Simulation summary

AuGa (Pnma), Pt substituting for Au (PtAu), 25% Pt | rSCAN | DOS near EF (about ±0.4 eV) 0.225 states/eV per atom
BaCaZnN2 (Cmcm) | DFT-LDA | E_f -0.8 eV per atom
Ru3Rh (Cmcm), (001) surface, 8.6 Å film | GGA-PBE | nearest-neighbor distance averaged over all atoms 2.595 Å | distance between the top and bottom atomic planes of the slab 6.459 Å | minimum distance between any two atoms 2.574 Å
La, (10-10)-oriented film, about 10 Å thick | GGA-PBEsol | DOS near EF (about ±0.2 eV) 1.853 states/eV per atom
GeSi3 (R-3) | GFN1-xTB (tight binding) | DOS near EF (about ±0.4 eV) 0.223 states/eV per atom
ZrTiNi8As4 (Cmmm) | GGA-PBEsol | mean Ti–neighbor distance (18 nearest neighbors) 2.967 Å
HfZrO4 (Pmmn), (010) surface, 5.4 Å film | SevenNet-0 (machine-learned potential) | surface energy per unit area 1.5 J/m2
ZrPtSi(110) surface (F-43m), 10.8 Å film | GGA-PBE | ionization potential 3.9 eV
HfTiN2 (P3m1), O substituting for N (ON) (site 4 of 6), 16.7% O | GGA-PBEsol | DOS near EF (about ±0.4 eV) 0.378 states/eV per atom
Mo4IrPt3 (Pmm2), Ta substituting for Mo (TaMo) (site 4 of 4), 25% Ta | DFT-LDA (remark: doubtful: the average over energy may be far from the value at the Fermi level itself, and can even change the other way) | DOS near EF (about ±0.4 eV) 0.644 states/eV per atom
KEuAu2Al2 (Cm) | r2SCAN+D3(BJ) | max. atomic spin moment ms 6.843 Bohr magnetons
ScKO₂ (R-3m), Rb at the K position, substituted fraction x = 1/7 | MACE-MPA-0 (machine-learned potential) | substitution energy 0.5 eV
Mg3ZnO4 (P3m1), Au substituting for Zn, 1 in 4 | GGA-PBE | M_tot per cell 0.998 Bohr magnetons | max. atomic spin moment ms 0.349 Bohr magnetons
InGa4AlAs6 (P3m1), neutral Al antisite on the As site (AlAs) (site 3 of 6), 36-atom cell | DFT-LDA | calculated E_LUMO − E_HOMO 0.000 eV
Sn2SeO3 (R-3m), P substituting for Se, 1 in 4 | DFT-LDA | M_tot per cell 1 Bohr magnetons | max. atomic spin moment ms 0.246 Bohr magnetons
Al6As2PSb3 (Cm) | r2SCAN+rVV10 (remark: doubtful: it includes the strain energy of another functional's geometry) | E_f -0.4 eV per atom